DFT results

rhombohedral CaPdF6 (01-12)/orthorhombic BiNbO4 (010) interface / r²SCAN+rVV10 with HSE06 band edges / Ev(film) - Ev(substrate) -3.08 eV / Ec(film) - Ec(substrate) -2.78 eV
hexagonal BN (0001)/cubic InSb (110) interface / r²SCAN+rVV10 with HSE06 band edges / Ev(film) - Ev(substrate) -2.26 eV / Ec(film) - Ec(substrate) 3.04 eV